[r2SCAN-L] Sb8TeSe2 (C2/m) (remark: doubtful: it includes the strain energy of another functional's geometry): energy of mixing from Sb8Te3 and Sb8Se3 in the R-3m structure = 8.161 meV/atom
[HSE] Pd3Sn2S2 (I213), neutral Sn-on-S antisite, 28-atom cell: density of states within about 0.4 eV of the Fermi level = 0.272 states/eV per atom
[GGA-PBEsol] orthorhombic MnCuRbTeS (C222_1, No. 20) (remark: not the ground state): volume = 25 Å³ per atom
[GGA-PBEsol] YScAgIn (F-43m), neutral Sc vacancy, 32-atom cell, from the pure elements: defect formation energy = 1.9 eV